Computed values

Sr2Ca3Si2N6 in C2/m, #12 | DD-r²SCANH with spin-orbit coupling | calculated band gap 3.83 eV
Pt3Rh6Se16 in P-1 | r²SCAN+rVV10 | net moment 0.00 μB per atom